Computed values

Calculations on a Be_Ga-Zr_Ga pair in β-Ga2O3 (space group #12) (charge +1, spin 1/2, on the Ga site with 4 O at a mean 1.84 Å and the Ga site with 6 O at a mean 2.00 Å, about C1 symmetry, nucleus: Be with 4 O at 1.60 to 1.87 Å, part of the defect, 1.87 Å from the atom with the most spin) with DD-PBE0 on HSE06 geometries yield an A_iso(⁹Be) of 2.71 MHz, an axial component b of the beryllium-9 hyperfine tensor (A∥ = A_iso + 2b) of -1.20 MHz, a beryllium-9 nuclear quadrupole coupling constant (NQCC) of 1.00 MHz and a Voronoi spin population of the atom of -0.006 electrons.

Calculations on a Be_C-Be_C pair in cubic C (space group #227) (charge 0, spin 1, about C3v symmetry, nucleus: Be with 6 C at 1.60 to 2.04 Å and 1 Be at 1.86 Å, part of the defect, 3.12 Å from the atom with the most spin) with DD-PBE0 on HSE06 geometries yield an A_iso(⁹Be) of 0.36 MHz, an axial component b of the beryllium-9 hyperfine tensor (A∥ = A_iso + 2b) of 0.53 MHz, a beryllium-9 nuclear quadrupole coupling constant (NQCC) of 2.33 MHz and a Voronoi spin population of the atom of 0.046 electrons.

Calculations on a Be_Si-P_Si pair in 4H-SiC (4H polytype, charge 0, spin 1/2, on the hexagonal site of Si and the quasi-cubic site of Si, about C1 symmetry, nucleus: Be with 3 C at 1.81 to 1.87 Å, part of the defect, 2.28 Å from the atom with the most spin) with HSE06 hybrid DFT yield an A_iso(⁹Be) of 3.05 MHz, an axial component b of the beryllium-9 hyperfine tensor (A∥ = A_iso + 2b) of -1.51 MHz, a beryllium-9 nuclear quadrupole coupling constant (NQCC) of 1.65 MHz, an electric field gradient asymmetry parameter of 0.21, a Voronoi spin population of the atom of 0.058 electrons and a s-orbital spin population in the atom's PAW sphere of -0.002 electrons.